OH⁻-induced cleavage of the Si-C bond of Si(OH)$_{3}$-CF$_{3}$ in water (cluster model of an as-deposited or plasma-treated low-k film), 3 extra explicit H2O, [etchant] = 1 M, associative pathway by PBE0-D3(BJ)/SMD//B3LYP-D4 (remark: this method missed its lab check) -> reactant-complex free energy at 25 °C, referenced to the free reactants -34.5 kJ/mol, ΔG$_{TS1}$ referenced to the separate reactants (Si–O bond making and H transfer, T = 25 °C) 19.5 kJ/mol, G(adduct intermediate) − G(separated reactants) at 25 °C -28.5 kJ/mol, Gibbs free energy of TS2 (Si–C bond cleavage with H transfer) relative to the separated reactants at 25 °C 14.4 kJ/mol, free energy of the product complex with respect to the isolated reactants at 25 °C -123.3 kJ/mol
OH⁻ attack on the Si-C bond of SiH-CH$_{2}$ at one corner of cage Si$_{4}$(CH$_{2}$)$_{6}$, the remaining corners capped with H, in water (cluster model of SiC), 3 additional explicit water molecules, 1 M etchant, direct pathway without adduct formation by LC-ωPBE-D3(BJ)/SMD//B3LYP-D4 (remark: this method missed its lab check) -> reactant-complex free energy at 25 °C, referenced to the free reactants 34.1 kJ/mol, Gibbs energy of the first transition state relative to the separated reactants (Si-O forms and Si-C breaks, 25 °C) 147.7 kJ/mol, intermediate free energy referenced to the free reactants (bond broken, entering group bonded to the centre, 25 °C) 133.1 kJ/mol, free energy of the hydrogen-transfer transition state TS2 with respect to the isolated reactants at 25 °C 133.9 kJ/mol, free energy of the product complex with respect to the isolated reactants at 25 °C -55.0 kJ/mol
aqueous cleavage of the Si-Si bond of Si(OH)-Si at a corner of a ten-atom cage cut from silicon and capped with H, as on a (111) face (a cluster model of silicon) by HF with H3O⁺, 3 extra explicit H2O, [preassociated etchant] = 1 M, associative mechanism by r2SCAN-D4/SMD//B3LYP-D4 (remark: this method missed its lab check) -> reactant-complex free energy at 25 °C, referenced to the free reactants 21.9 kJ/mol, ΔG$_{TS1}$ referenced to the separate reactants (Si–F bond making and H transfer, T = 25 °C) 88.6 kJ/mol, G(adduct intermediate) − G(separated reactants) at 25 °C 78.8 kJ/mol, ΔG‡ of TS2 for Si–Si scission with 3 H transfers at 25 °C, measured from the separated reactants 108.5 kJ/mol, free energy of the product complex with respect to the isolated reactants at 25 °C -55.4 kJ/mol
Ge-H cleavage reaction between the HF$_{2}$⁻ anion and SiGe in aqueous media (cluster model: Ge(GeH$_{3}$)(SiH$_{3}$)$_{2}$-H), 3 additional explicit water molecules, 1 M etchant, direct pathway without adduct formation by PBE0-D3(BJ)/SMD//B3LYP-D4 (remark: this method missed its lab check) -> reactant-complex free energy at 25 °C, referenced to the free reactants 30.7 kJ/mol, activation free energy ΔG‡ for Ge–H scission with Ge–F bond formation and H transfer at 25 °C (referenced to infinitely separated reactants) 139.0 kJ/mol, free energy of the product complex with respect to the isolated reactants at 25 °C 47.3 kJ/mol
the aqueous cleavage of the Si-C bond of Si(CH3)(OH)2-CH3 (a cluster model of a low-k organosilicate) by HF, 3 further explicit waters, etchant at 1 mol/L, dissociative path by PBE0-D3(BJ)/SMD//B3LYP-D4 (remark: this method missed its lab check) -> reactant-complex free energy at 25 °C, referenced to the free reactants 16.2 kJ/mol, Gibbs energy of the first transition state relative to the separated reactants (Si-C breaks and 3 H transfers, 25 °C) 158.7 kJ/mol, free energy of the bond-cleaved intermediate (no replacement group bound) with respect to the isolated reactants at 25 °C 114.5 kJ/mol, free energy of the product complex with respect to the isolated reactants at 25 °C -90.8 kJ/mol
F⁻-induced W–O bond scission in the WO$_{3}$ model cluster WO$_{2}$(OH)-OWO$_{2}$OH in water, 3 additional explicit H₂O, etchant at 1 mol L⁻¹, path starting with binding of the new group at the metal center by LC-ωPBE-D3(BJ)/SMD//B3LYP-D4 (remark: this method missed its lab check; includes the metal's uptake of water; the metal may hold too few waters; forms with a further bridge, which can be much lower, were left out) -> reactant-complex free energy at 25 °C, referenced to the free reactants -43.6 kJ/mol, G$_{rel}$ of the 1st TS (forming W–F bond, 25 °C, zero at separated reactants) -34.8 kJ/mol, Gibbs energy with respect to the infinitely separated reactants of the intermediate with the bond intact and a new group other than water coordinated to the metal at 25 °C -72.2 kJ/mol, free energy of the product complex with respect to the isolated reactants at 25 °C -46.6 kJ/mol
Si(SiH$_{3}$)(OH)$_{2}$-H + H$_{2}$O$_{2}$ + HF reaction in water oxidizing the Si-H bond (silicon cluster model), multi-step oxidation pathway, 3 extra explicit waters, 1 mol L⁻¹ pre-associated etchant by ωB97M-V/SMD//B3LYP-D4 (remark: this method missed its lab check) -> reactant-complex free energy at 25 °C, referenced to the free reactants 16.2 kJ/mol, Gibbs free energy of the first transition state (Si-O bond formation and 2 H transfers) relative to the separated reactants at 25 °C 68.3 kJ/mol, G(adduct intermediate) − G(separated reactants) at 25 °C 63.1 kJ/mol, free energy of the product complex with respect to the isolated reactants at 25 °C -462.7 kJ/mol
reaction SiF$_{3}$-OHf(OH)$_{3}$ + HF$_{2}$⁻ (aqueous Si–O cleavage, Hf silicate cluster model), 3 extra explicit H2O, [etchant] = 1 M, associative pathway by PBE0-D3(BJ)/SMD//B3LYP-D4 (remark: this method missed its lab check; includes the metal's uptake of water; the metal may hold too few waters; forms with a further bridge, which can be much lower, were left out) -> reactant-complex free energy at 25 °C, referenced to the free reactants -35.2 kJ/mol, G$_{rel}$ of the 1st TS (forming Si–F bond, 25 °C, zero at separated reactants) -24.2 kJ/mol, Gibbs free energy at 25 °C of adduct intermediate Int1 referenced to the infinitely separated reactants -56.3 kJ/mol, ΔG$_{TS2}$ (Si-F bond forming + H transfer, T = 25 °C, relative to the free reactants) -8.9 kJ/mol, free energy of intermediate 2 (an adduct) with respect to the isolated reactants at 25 °C -42.9 kJ/mol, ΔG(TS3, 2 H transfers) vs. separated reactants at 25 °C -21.5 kJ/mol
the aqueous cleavage of the In-N bond of In(OH)F(H2O)-NHIn(OH)2(H2O) (a cluster model of InN) by HF2⁻, 3 further explicit waters, etchant at 1 mol/L, a path on which the metal first binds the new group by ωB97M-V/C-PCM//B3LYP-D4 (remark: this method missed its lab check; includes the metal's uptake of water; the metal may hold too few waters; forms with a further bridge, which can be much lower, were left out) -> reactant-complex free energy at 25 °C, referenced to the free reactants -80.1 kJ/mol, G(TS1) − G(separated reactants) for In-F formation and In-O cleavage at 25 °C -53.3 kJ/mol
breaking of the Si–F bond in Si(OH)$_{3}$-F by aqueous OH⁻, no additional explicit waters, 1 M etchant, associative pathway by r2SCAN-D4/SMD//B3LYP-D4 (remark: this method missed its lab check; with so few waters the separated reactants lie too high, so the etchant seems too reactive) -> reactant-complex free energy at 25 °C, referenced to the free reactants -72.7 kJ/mol, ΔG$_{TS1}$ referenced to the separate reactants (Si–O bond making and H transfer, T = 25 °C) -16.6 kJ/mol, G(adduct intermediate) − G(separated reactants) at 25 °C -75.4 kJ/mol, ΔG‡(TS2) with respect to the separated reactants for Si–F bond scission at 25 °C -52.2 kJ/mol, free energy of the product complex with respect to the isolated reactants at 25 °C -71.7 kJ/mol
the aqueous cleavage of the Zr-O bond of Zr(OH)3-OZr(OH)3 (a cluster model of ZrO2) by HF2⁻, 4 further explicit waters, etchant at 1 mol/L, a path on which the metal first binds the new group by ωB97M-V/C-PCM//B3LYP-D4 (remark: this method missed its lab check; includes the metal's uptake of water; the metal may hold too few waters; forms with a further bridge, which can be much lower, were left out) -> reactant-complex free energy at 25 °C, referenced to the free reactants -135.7 kJ/mol, G$_{rel}$ of the 1st TS (forming Zr–F bond, 25 °C, zero at separated reactants) -114.1 kJ/mol, G(first intermediate) − G(separated reactants) at 25 °C (intermediate with the bond intact and a new non-water group on the metal) -174.6 kJ/mol, ΔG(TS2) relative to separated reactants at 25 °C, Zr–F forms and Zr–O breaks -152.6 kJ/mol, relative Gibbs energy ΔG of INT2 (bond uncleaved, incoming non-water group bound to the metal, 25 °C, separated reactants as zero) -205.1 kJ/mol, Gibbs energy of the third transition state relative to the separated reactants (Zr-O forms and Zr-O breaks, 25 °C) -159.9 kJ/mol
aqueous cleavage of the Si-Si bond of SiF$_{2}$-Si on an edge of a ten-atom silicon cage capped with H, as on a (100) face (a cluster model of silicon), by HF$_{2}$⁻ with NH$_{4}$⁺, 3 extra explicit H2O, [preassociated etchant] = 1 M, associative mechanism by ωB97M-V/C-PCM//B3LYP-D4 (remark: this method missed its lab check) -> reactant-complex free energy at 25 °C, referenced to the free reactants 32.6 kJ/mol, G$_{rel}$ of the 1st TS (forming Si–F bond, 25 °C, zero at separated reactants) 35.4 kJ/mol, Gibbs free energy at 25 °C of adduct intermediate Int1 referenced to the infinitely separated reactants 11.6 kJ/mol, ΔG(separated reactants → Int2) at 25 °C, with the bond cleaved and a new substituent on the central atom 43.1 kJ/mol, Gibbs free energy of TS3 (Si–O bond formation with H transfer) relative to the separated reactants at 25 °C 54.1 kJ/mol, free energy of the product complex with respect to the isolated reactants at 25 °C -111.6 kJ/mol
H$_{3}$PO$_{4}$-induced splitting of SiF$_{3}$-N(CH$_{3}$)SiH$_{3}$ (SiCN model cluster) at its Si–N bond under aqueous conditions, 3 extra explicit H2O, [etchant] = 1 M, associative pathway by PBE0-D3(BJ)/SMD//B3LYP-D4 (remark: this method missed its lab check) -> reactant-complex free energy at 25 °C, referenced to the free reactants 29.8 kJ/mol, G$_{rel}$ of the 1st TS (forming Si–O bond, 25 °C, zero at separated reactants) 38.9 kJ/mol, Gibbs free energy at 25 °C of adduct intermediate Int1 referenced to the infinitely separated reactants 17.0 kJ/mol, free energy of the hydrogen-transfer transition state TS2 with respect to the isolated reactants at 25 °C 27.0 kJ/mol, free energy of intermediate 2 (an adduct) with respect to the isolated reactants at 25 °C -15.3 kJ/mol, G$_{rel}$ of the 3rd TS (Si-O bond-forming step, T = 25 °C, zero at separated reactants) 14.7 kJ/mol
the aqueous oxidation of the Si-Si bond of Si(OH)3-SiH2SiH3 (a cluster model of silicon) by HO2⁻, 3 further explicit waters, etchant at 1 mol/L, multistep oxidation by r2SCAN-D4/SMD//B3LYP-D4 (remark: this method missed its lab check) -> reactant-complex free energy at 25 °C, referenced to the free reactants -25.1 kJ/mol, G$_{rel}$ of the 1st TS (forming Si–O bond, 25 °C, zero at separated reactants) 9.9 kJ/mol, G(adduct intermediate) − G(separated reactants) at 25 °C -5.9 kJ/mol, Gibbs free energy of TS2 (Si–O formation, Si–Si and O–O cleavage, H transfer) relative to the separated reactants at 25 °C -10.8 kJ/mol, free energy of the product complex with respect to the isolated reactants at 25 °C -541.6 kJ/mol
oxidation of the Si-Si bond in the SiGe cluster model SiF$_{3}$-Si(GeH$_{3}$)$_{3}$ by aqueous H$_{2}$O$_{2}$, 3 extra explicit H2O, [etchant] = 1 M, multistep oxidation pathway by LC-ωPBE-D3(BJ)/SMD//B3LYP-D4 (remark: this method missed its lab check) -> reactant-complex free energy at 25 °C, referenced to the free reactants 38.6 kJ/mol, ΔG$_{TS1}$ referenced to the separate reactants (Si–O bond making and H transfer, T = 25 °C) 35.8 kJ/mol, G(adduct intermediate) − G(separated reactants) at 25 °C 34.1 kJ/mol, Gibbs energy of the second transition state relative to the separated reactants (2 Si-O bonds form, Si-Si breaks, O-O breaks and H transfer, 25 °C) 87.7 kJ/mol, free energy of the product complex with respect to the isolated reactants at 25 °C -487.9 kJ/mol
Si–O bond cleavage by aqueous OH⁻ in the low-k organosilicate cluster model Si(CH$_{3}$)(OH)$_{2}$-OSiH$_{3}$, 6 extra explicit H2O, [etchant] = 1 M, associative pathway by ωB97M-V/SMD//B3LYP-D4 (remark: this method missed its lab check) -> reactant-complex free energy at 25 °C, referenced to the free reactants -17.4 kJ/mol, G$_{rel}$ of the 1st TS (forming Si–O bond, 25 °C, zero at separated reactants) 43.6 kJ/mol, G(adduct intermediate) − G(separated reactants) at 25 °C 22.9 kJ/mol, ΔG‡(TS2) with respect to the separated reactants for Si–O bond scission at 25 °C 35.2 kJ/mol, free energy of the product complex with respect to the isolated reactants at 25 °C -13.4 kJ/mol
aqueous cleavage of the Zn-O bond of Zn(OH)(H$_{2}$O)$_{2}$-OSn(OH)$_{3}$ (a cluster model of an oxide of In, Ga, Zn or Sn, such as IGZO or ITO) by oxalic acid, 3 additional explicit H₂O, etchant at 1 mol L⁻¹, path starting with binding of the new group at the metal center by ωB97M-V/C-PCM//B3LYP-D4 (remark: this method missed its lab check; includes the metal's uptake of water; the metal may hold too few waters; forms with a further bridge, which can be much lower, were left out) -> reactant-complex free energy at 25 °C, referenced to the free reactants -130.3 kJ/mol, G$_{rel}$ of the 1st TS (forming Zn–O bond, 25 °C, zero at separated reactants) -130.3 kJ/mol, free energy of the second transition state (formation of the Zn–O bond) relative to the isolated reactants at 25 °C -146.2 kJ/mol, relative Gibbs energy ΔG of INT2 (bond uncleaved, incoming non-water group bound to the metal, 25 °C, separated reactants as zero) -149.2 kJ/mol, ΔG‡ for Zn-O bond cleavage via TS3 measured from the separated reactants at 25 °C -141.6 kJ/mol
cleavage of Ge-O in GeH(SiH$_{3}$)$_{2}$-OH by OH⁻ in water, GeH(SiH$_{3}$)$_{2}$-OH being a cluster model of SiGe, 3 extra explicit H2O, [etchant] = 1 M, associative pathway by ωB97M-V/C-PCM//B3LYP-D4 (remark: this method missed its lab check) -> reactant-complex free energy at 25 °C, referenced to the free reactants 8.6 kJ/mol, ΔG$_{TS1}$ referenced to the separate reactants (Ge–O bond making and H transfer, T = 25 °C) 28.4 kJ/mol, G(adduct intermediate) − G(separated reactants) at 25 °C 23.7 kJ/mol, relative Gibbs energy of TS2 (Ge-O cleavage and H transfer, 25 °C, separated reactants = 0) 33.4 kJ/mol, free energy of the product complex with respect to the isolated reactants at 25 °C 9.0 kJ/mol
aqueous scission of the germanium–oxygen bond in GeH(SiH$_{3}$)$_{2}$-OH (a molecular model for SiGe) by HF in the presence of H$_{3}$O⁺, 3 extra explicit H2O, [preassociated etchant] = 1 M, associative mechanism by LC-ωPBE-D3(BJ)/SMD//B3LYP-D4 (remark: this method missed its lab check; a structure keeps a stray imaginary mode) -> reactant-complex free energy at 25 °C, referenced to the free reactants 5.6 kJ/mol
the aqueous cleavage of the Si-Ge bond of Si(OH)2-Ge on an edge of a ten-atom cage cut from silicon and capped with H, as on a (100) face, with Si elsewhere (a cluster model of SiGe) by HF2⁻, 3 further explicit waters, etchant at 1 mol/L, associative path by ωB97M-V/SMD//B3LYP-D4 (remark: this method missed its lab check) -> reactant-complex free energy at 25 °C, referenced to the free reactants 13.5 kJ/mol, G$_{rel}$ of the 1st TS (forming Si–F bond, 25 °C, zero at separated reactants) 39.1 kJ/mol, Gibbs free energy at 25 °C of adduct intermediate Int1 referenced to the infinitely separated reactants 18.3 kJ/mol, ΔG‡(TS2) with respect to the separated reactants for Si–Ge bond scission at 25 °C 20.2 kJ/mol, ΔG(separated reactants → Int2) at 25 °C, with the bond cleaved and a new substituent on the central atom 2.2 kJ/mol, ΔG‡ for H transfer via TS3 measured from the separated reactants at 25 °C 21.8 kJ/mol
SiH(GeH$_{3}$)(OH)-H + H$_{2}$O$_{2}$ reaction (aqueous Si-H oxidation, cluster model of SiGe), 3 extra explicit H2O, [etchant] = 1 M, multistep oxidation pathway by ωB97M-V/C-PCM//B3LYP-D4 (remark: this method missed its lab check) -> reactant-complex free energy at 25 °C, referenced to the free reactants 27.5 kJ/mol, G(adduct intermediate) − G(separated reactants) at 25 °C 90.0 kJ/mol, relative Gibbs energy of TS2 at 25 °C (forming H-O, breaking Si-H and O-O, transferring H, separated reactants = 0) 133.7 kJ/mol, free energy of the product complex with respect to the isolated reactants at 25 °C -426.3 kJ/mol
aqueous HF plus H$_{3}$O⁺ cleavage of the Si-O bond at SiF$_{2}$-O in the strained SiO$_{2}$ ring model SiF$_{2}$O(SiH$_{2}$O), 3 extra explicit H2O, [preassociated etchant] = 1 M, associative mechanism by r2SCAN-D4/SMD//B3LYP-D4 (remark: this method missed its lab check) -> reactant-complex free energy at 25 °C, referenced to the free reactants 32.2 kJ/mol, G(adduct intermediate) − G(separated reactants) at 25 °C -41.9 kJ/mol, free energy of the product complex with respect to the isolated reactants at 25 °C -100.9 kJ/mol
aqueous reaction of HF with MoO$_{2}$(OH)-NHMoO$_{2}$OH (a model cluster for the oxidised surface of molybdenum nitride) that breaks the Mo–N bond, 3 additional explicit H₂O, etchant at 1 mol L⁻¹, path starting with binding of the new group at the metal center by ωB97M-V/SMD//B3LYP-D4 (remark: this method missed its lab check; includes the metal's uptake of water; the metal may hold too few waters; forms with a further bridge, which can be much lower, were left out) -> reactant-complex free energy at 25 °C, referenced to the free reactants -3.7 kJ/mol, ΔG$_{TS1}$ referenced to the separate reactants (Mo–F bond making and H transfer, T = 25 °C) 1.9 kJ/mol, Gibbs energy with respect to the infinitely separated reactants of the intermediate with the bond intact and a new group other than water coordinated to the metal at 25 °C -40.2 kJ/mol, ΔG‡(TS2) with respect to the separated reactants for Mo–N bond scission at 25 °C -19.5 kJ/mol, free energy of the product complex with respect to the isolated reactants at 25 °C -90.7 kJ/mol
aqueous scission of the scandium–oxygen bond in Sc(OH)F(H$_{2}$O)-OSc(OH)$_{2}$(H$_{2}$O) (a molecular model for Sc$_{2}$O$_{3}$) by HF in the presence of H$_{3}$O⁺, 3 additional explicit water molecules, 1 M preassociated etchant, incoming ligand binds to the metal first by r2SCAN-D4/SMD//B3LYP-D4 (remark: this method missed its lab check; includes the metal's uptake of water; the metal may hold too few waters; forms with a further bridge, which can be much lower, were left out) -> reactant-complex free energy at 25 °C, referenced to the free reactants -158.2 kJ/mol